Calculated properties

ordered Cs0.5Li0.5I in P4/nmm was studied in MACE-MPA-0 (machine-learned potential), where its formation energy per atom equals -1.51 eV/atom.

Within BLYP, a (111)-oriented surface of Cu2P in Fm-3m (d_slab = 9.4 Å) is found to have a work function Φ of 4.28 eV.